InGaAl₄P₆ (P3m1), point defect Zn(In), 1 in 4 / B3PW91 / calculated energy gap between occupied and unoccupied states: 0.000 eV
ZrSnSiGeO₈ (I-4m2) / DFT (PBEsol) / shear sound speed (polycrystalline): 4.011 km s⁻¹ / Debye temperature from elastic constants: 595.2 K
Y2OsNiSi4 (Pm) / r2SCAN meta-GGA / cell volume per atom: 17 Å^3/atom
L12 TiPt₃, point defect Li(Ti), 1 in 8 / DFT (PBEsol) (remark: doubtful) / substitution energy: 0.7 eV